DFT results

Task: estimate the WC result for a neutral Mg-on-Zn antisite (MgZn) in tetragonal ordered Mg0.25Cd0.5Zn0.25Se (P-42m, No. 111) (32-atom cell, chemical potentials of the pure elements) (remark: doubtful: it includes the strain energy of another functional's geometry).
Answer: defect formation enthalpy ΔH_f -1.4 eV

Task: estimate the DFT (PBEsol) result for a neutral In-on-Sb antisite (site 1 of 3) in In3Al4As4Sb3 (Cm) (42-atom cell, from the pure elements).
Answer: defect formation enthalpy ΔH_f 1.9 eV

Q: What does hybrid DFT (HSE06) give for a neutral Ti vacancy (site 2 of 2) in Zr2Ti3C5 (R-3m) (40-atom cell, from the pure elements) (remark: doubtful: it includes the strain energy of another functional's geometry)?
A: The defect formation enthalpy ΔH_f is 10.6 eV.

Q: What does PET-MAD-S 1.6 (machine-learned potential) give for a neutral Te vacancy (3-fold site) in Hf3PTe3 (P21/m) (28-atom cell, from the pure elements)?
A: The defect formation enthalpy ΔH_f is 3.1 eV.

Q: What does r2SCAN-L give for a neutral Fe interstitial in FeCuO3 (R-3) (40-atom cell, from the pure elements) (remark: not the ground state; doubtful: it includes the strain energy of another functional's geometry)?
A: The defect formation enthalpy ΔH_f is 0.4 eV.

Task: estimate the r2SCAN-L result for a neutral V vacancy (site 1 of 3) in V6MoFe (P4/mmm) (32-atom cell, from the pure elements) (remark: doubtful: it includes the strain energy of another functional's geometry).
Answer: defect formation enthalpy ΔH_f 1.8 eV

Q: What does DFT (r2SCAN) give for a neutral Ba vacancy (6-fold site) in Ba2SiS4 (Ama2) (28-atom cell, from the pure elements)?
A: The defect formation enthalpy ΔH_f is 7.4 eV.

Task: estimate the hybrid DFT (HSE06) result for a neutral Ni monovacancy (VNi) in orthorhombic TiNbNi intermetallic (Ima2, No. 46) (24-atom cell, chemical potentials of the pure elements) (remark: doubtful: it includes the strain energy of another functional's geometry).
Answer: defect formation enthalpy ΔH_f 2.3 eV

Task: estimate the PET-OMat-S (machine-learned potential) result for a neutral Cu monovacancy (VCu) (site 1 of 3) in monoclinic ordered CuIn0.5Al0.5O2 (C2/m, No. 12) (32-atom cell, chemical potentials of the pure elements).
Answer: defect formation enthalpy ΔH_f 0.8 eV

Q: What does DFT (r2SCAN) give for a neutral Sn monovacancy (VSn) in hexagonal strontium rhodium tin arsenide (SrRh6Sn3As) (P-6m2, No. 187) (33-atom cell, chemical potentials of the pure elements)?
A: The defect formation enthalpy ΔH_f is 3.4 eV.

Task: estimate the DFT (r2SCAN) result for a neutral Ta-on-Ti antisite (TaTi) in trigonal strontium tantalum titanium oxide (Sr3TaTi2O9) (P-3m1, No. 164) (45-atom cell, chemical potentials of the pure elements).
Answer: defect formation enthalpy ΔH_f 1.6 eV

Task: estimate the hybrid DFT (HSE06) result for a neutral Zn-on-Mg antisite (ZnMg) in tetragonal MgTiZn6 intermetallic (P4/mmm, No. 123) (32-atom cell, chemical potentials of the pure elements) (remark: doubtful: it includes the strain energy of another functional's geometry).
Answer: defect formation enthalpy ΔH_f 0.2 eV

Q: What does vdW-DF2 give for a neutral Si monovacancy (VSi) (site 6 of 6) in rhombohedral SnSi3C (R3m, No. 160) (40-atom cell, chemical potentials of the pure elements) (remark: doubtful: it includes the strain energy of another functional's geometry)?
A: The defect formation enthalpy ΔH_f is -1.8 eV.

Task: estimate the DFT (r2SCAN) result for a neutral Ti-on-Ta antisite (TiTa) in tetragonal TiTa2Mo5 intermetallic (I4/mmm, No. 139) (32-atom cell, chemical potentials of the pure elements).
Answer: defect formation enthalpy ΔH_f 0.3 eV

Task: estimate the DFT (r2SCAN) result for a neutral Hg self-interstitial (Hg_{i}) in trigonal ordered Hg0.5Zn0.5Se (P3m1, No. 156) (48-atom cell, chemical potentials of the pure elements).
Answer: defect formation enthalpy ΔH_f 1.3 eV

Q: What does HSE06+D3(BJ) give for a neutral Ti vacancy (site 1 of 2) in HfTi4S10 (P-3m1) (45-atom cell, from the pure elements) (remark: doubtful: it includes the strain energy of another functional's geometry)?
A: The defect formation enthalpy ΔH_f is 6.3 eV.

Q: What does DFT (r2SCAN) give for a neutral Al self-interstitial (Al_{i}) in tetragonal magnesium aluminum selenide (MgAl2Se4) (I-4, No. 82) (35-atom cell, chemical potentials of the pure elements)?
A: The defect formation enthalpy ΔH_f is 3.4 eV.

Q: What does DFT (r2SCAN) give for a neutral Al-on-Mg antisite (AlMg) (8-fold site) in tetragonal Mg4Sc5Al intermetallic (P4/mmm, No. 123) (40-atom cell, chemical potentials of the pure elements)?
A: The defect formation enthalpy ΔH_f is -1.0 eV.

Q: What does DFT (r2SCAN) give for a neutral Sb monovacancy (VSb) (6-fold site) in hexagonal yttrium palladium antimonide (YPd6Sb4) (P-6m2, No. 187) (33-atom cell, chemical potentials of the pure elements)?
A: The defect formation enthalpy ΔH_f is 1.2 eV.

Task: estimate the DFT (r2SCAN) result for a neutral F interstitial in ZnTiN2 (I-42d) (40-atom cell, from the pure elements).
Answer: defect formation enthalpy ΔH_f 0.0 eV

Task: estimate the DFT (r2SCAN) result for a neutral Mo-on-Ni antisite (MoNi) in tetragonal MoFeRhNi intermetallic (I-4m2, No. 119) (36-atom cell, chemical potentials of the pure elements).
Answer: defect formation enthalpy ΔH_f 1.2 eV

Task: estimate the r2SCAN+D3(BJ) result for a neutral Hf monovacancy (VHf) (next to 3 S and 3 Se) in trigonal Hf2TiSSe5 (P3m1, No. 156) (36-atom cell, chemical potentials of the pure elements) (remark: doubtful: the cell, or its vacuum, may be too small for this result).
Answer: defect formation enthalpy ΔH_f 7.0 eV

Task: estimate the hybrid DFT (HSE06) result for a neutral Al monovacancy (VAl) (next to 2 Al and 10 Pt) in monoclinic Pt11Al5 intermetallic (P2/m, No. 10) (Pt-rich case, periodic cell with 32 atoms) (remark: doubtful: it includes the strain energy of another functional's geometry).
Answer: defect formation enthalpy ΔH_f 0.6 eV

Q: What does AM05 give for a neutral In monovacancy (VIn) in tetragonal NiAgIn4 intermetallic (P4/mmm, No. 123) (24-atom cell, chemical potentials of the pure elements) (remark: doubtful: it includes the strain energy of another functional's geometry)?
A: The defect formation enthalpy ΔH_f is 1.4 eV.